Calculated properties

AgInS2 (R-3m)
functional: DFT-r2SCAN
Fröhlich-model mass m* of valence-band holes: 0.73 m₀
Fröhlich effective mass for electrons: 0.51 m₀

HfZr3O8 (I-42m)
functional: DFT-r2SCAN
Fröhlich-model mass m* of valence-band holes: 2.1 m₀
Fröhlich effective mass for electrons: 0.96 m₀

tetragonal PtS
functional: DFT-r2SCAN
Fröhlich-model mass m* of valence-band holes: 1.1 m₀
Fröhlich effective mass for electrons: 1.1 m₀

trechmannite (AgAsS2)
functional: DFT-r2SCAN
Fröhlich-model mass m* of valence-band holes: 2.0 m₀
Fröhlich effective mass for electrons: 2.5 m₀

Li6WN4 (P4_2/nmc)
functional: DFT-r2SCAN
Fröhlich-model mass m* of valence-band holes: 2.0 m₀
Fröhlich effective mass for electrons: 1.9 m₀

ilmenite-type ZnGeO3 (R-3)
functional: DFT-r2SCAN
Fröhlich-model mass m* of valence-band holes: 2.9 m₀
Fröhlich effective mass for electrons: 0.26 m₀

CuAu-ordered GaAlAs2 (P-4m2)
functional: DFT-r2SCAN
Fröhlich-model mass m* of valence-band holes: 0.46 m₀
Fröhlich effective mass for electrons: 0.17 m₀

Ho(OH)2Cl (P2_1/m)
functional: DFT-r2SCAN
Fröhlich-model mass m* of valence-band holes: 1.7 m₀
Fröhlich effective mass for electrons: 0.99 m₀

AgCuGa2Se4 (I-4)
functional: DFT-r2SCAN
Fröhlich-model mass m* of valence-band holes: 0.47 m₀
Fröhlich effective mass for electrons: 0.082 m₀

CdIn2SiAs4 (I-42m)
functional: DFT-r2SCAN
Fröhlich-model mass m* of valence-band holes: 0.41 m₀
Fröhlich effective mass for electrons: 0.049 m₀

NaCl-type MgSe
functional: DFT-r2SCAN
Fröhlich-model mass m* of valence-band holes: 1.0 m₀
Fröhlich effective mass for electrons: 0.31 m₀

BaSr3Ti4O12 (I4mm)
functional: DFT-r2SCAN
Fröhlich-model mass m* of valence-band holes: 1.8 m₀
Fröhlich effective mass for electrons: 0.81 m₀

rhombohedral B4C (R-3m)
functional: DFT-r2SCAN
Fröhlich-model mass m* of valence-band holes: 0.99 m₀
Fröhlich effective mass for electrons: 1.1 m₀

ordered Hf0.5Zr0.5O2 (P-1)
functional: DFT-r2SCAN
Fröhlich-model mass m* of valence-band holes: 3.0 m₀
Fröhlich effective mass for electrons: 1.9 m₀

MgZn2Te3 (Cc)
functional: DFT-r2SCAN
Fröhlich-model mass m* of valence-band holes: 0.58 m₀
Fröhlich effective mass for electrons: 0.15 m₀

SrZn2O3 (Immm)
functional: DFT-r2SCAN
Fröhlich-model mass m* of valence-band holes: 1.7 m₀
Fröhlich effective mass for electrons: 0.30 m₀

ordered Cd0.75Zn0.25Te (P-43m)
functional: DFT-r2SCAN
Fröhlich-model mass m* of valence-band holes: 0.57 m₀
Fröhlich effective mass for electrons: 0.098 m₀

Hg3BeTe4 (I-42m)
functional: DFT-r2SCAN
Fröhlich-model mass m* of valence-band holes: 0.29 m₀
Fröhlich effective mass for electrons: 0.045 m₀

ordered CdTe0.5Se0.5 (I-42d)
functional: DFT-r2SCAN
Fröhlich-model mass m* of valence-band holes: 0.49 m₀
Fröhlich effective mass for electrons: 0.092 m₀

zinc-blende AlP (F-43m)
functional: DFT-r2SCAN
Fröhlich-model mass m* of valence-band holes: 0.74 m₀
Fröhlich effective mass for electrons: 0.35 m₀

ordered Mg0.75Hg0.25S (Pmn2_1)
functional: DFT-r2SCAN
Fröhlich-model mass m* of valence-band holes: 1.6 m₀
Fröhlich effective mass for electrons: 0.30 m₀

Al2BiSb (I-42d)
functional: DFT-r2SCAN
Fröhlich-model mass m* of valence-band holes: 0.40 m₀
Fröhlich effective mass for electrons: 0.062 m₀

fluorite-type SrF2
functional: DFT-r2SCAN
Fröhlich-model mass m* of valence-band holes: 3.4 m₀
Fröhlich effective mass for electrons: 0.53 m₀

ordered MgTe0.5S0.5 (I-42d)
functional: DFT-r2SCAN
Fröhlich-model mass m* of valence-band holes: 3.1 m₀
Fröhlich effective mass for electrons: 0.23 m₀

PbTi3O7 (P2_1/m)
functional: DFT-r2SCAN
Fröhlich-model mass m* of valence-band holes: 3.7 m₀

tetragonal YOF (P4/nmm)
functional: DFT-r2SCAN
Fröhlich-model mass m* of valence-band holes: 2.5 m₀
Fröhlich effective mass for electrons: 0.55 m₀

beta-Ca2SiO4 (P21/c)
functional: DFT-r2SCAN
Fröhlich-model mass m* of valence-band holes: 10 m₀
Fröhlich effective mass for electrons: 0.52 m₀

AgScSe2 (P2_12_12_1)
functional: DFT-r2SCAN
Fröhlich-model mass m* of valence-band holes: 0.65 m₀
Fröhlich effective mass for electrons: 1.7 m₀

kyawthuite (BiSbO4)
functional: DFT-r2SCAN
Fröhlich-model mass m* of valence-band holes: 3.2 m₀
Fröhlich effective mass for electrons: 1.0 m₀

ilmenite-type MgGeO3 (R-3)
functional: DFT-r2SCAN
Fröhlich-model mass m* of valence-band holes: 4.0 m₀
Fröhlich effective mass for electrons: 0.36 m₀

ordered Mg0.25Cd0.75Te (P-43m)
functional: DFT-r2SCAN
Fröhlich-model mass m* of valence-band holes: 0.66 m₀
Fröhlich effective mass for electrons: 0.13 m₀

SbSiTe3 (R-3)
functional: DFT-r2SCAN
Fröhlich-model mass m* of valence-band holes: 1.0 m₀
Fröhlich effective mass for electrons: 0.15 m₀